First-principles data

Ge2Hg2STe3 in P4/mmm; SCAN; average DOS within approximately ±0.2 eV of the Fermi level 0.269 states/eV per atom
MnAg3Zn4 in P4/mmm; TPSS; average DOS within approximately ±0.2 eV of the Fermi level 0.354 states/eV per atom; spin polarization near the Fermi level -17.01 %; largest local magnetic moment (spin contribution) 2.963 μB
EuMg2Ag4 in I4/mmm, no. 139; SevenNet-0 (machine-learned potential) (remark: without LO-TO splitting); top zone-centre optical mode 311 cm^-1
BeP2 in P21/c, +1% biaxial strain in the (010) plane; HSE06; computed band gap 1.81 eV
Cs2FeF6 in P-3m1, no. 164, moments aligned ferromagnetically; r²SCAN (remark: doubtful: it includes the strain energy of another functional's geometry); E_form -2.70 eV/atom
InSbSeTe2 in R-3m, no. 166, R-3m ordered phase, 33% dissimilar pairs; PET-OMat-S (machine-learned potential) (remark: doubtful: it includes the strain energy of another functional's geometry); E_form -0.24 eV/atom
TaTiSi in P-62m, no. 189; LAK (remark: doubtful: it includes the strain energy of another functional's geometry); E_form -0.62 eV/atom
MgY2Ag in Fm-3m, no. 225; HSE06; computed band gap 0.00 eV
LiCu4In in F-43m; PBEsol; average DOS within approximately ±0.2 eV of the Fermi level 0.435 states/eV per atom
Mo2Ru3 in P3m1, no. 156, at 8 GPa; r²SCAN; cell length a 2.722 angstrom; c-axis length 21.91 angstrom; calculated density 11.70 g/cm3; mean nearest-neighbour (NN) spacing 2.664 angstrom; minimum distance from Ru to its nearest neighbors 2.630 angstrom; maximum first-shell bond length around ruthenium 2.722 angstrom
C7H4Cl2O in P21, no. 4, (001)-plane biaxial strain: -3%; HSE06+D3; computed band gap 3.76 eV
PdIn2 in I4/mcm, no. 140; MACE-MPA-0 (machine-learned potential) (remark: without LO-TO splitting); top zone-centre optical mode 179 cm^-1
C2F6Hg2O6S2 in P-1, no. 2; rVV10; min. optical phonon freq. at Γ (imag. as negative) 37.47 cm^-1
Mg3Cu2Zn2P4 in P-3m1; PBEsol; atomic volume 16.1 Å^3/atom
L12 PuAl3; PBEsol+SOC (remark: not the ground state); total magnetic moment per atom 1.18 Bohr magnetons per atom
Sr3GeO in Pnma, +1.5% biaxial strain in the (001) plane, other dimensions held; r²SCAN; directionally averaged hole effective mass (harmonic mean) 0.227 m₀; elastic strain energy 3.723 meV atom⁻¹; half-trace of the in-plane stress tensor (compression negative) 1.592 GPa